With HSE06@PBE, we obtain for ordered Sn$_{0.5}$Si$_{0.5}$O$_2$ (space group Cmmm) a calculated E$_{gap}$ of 3.73 eV.
Calculations on Ta4Co6RhCu (space group Cm) (at 4.5 GPa) with PBEsol yield a DOS within ~0.4 eV of E$_F$ of 1.252 states/eV per atom, a spin polarisation in the vicinity of the Fermi level of -7.45 % and a largest local magnetic moment (spin contribution) of 0.827 μ_B.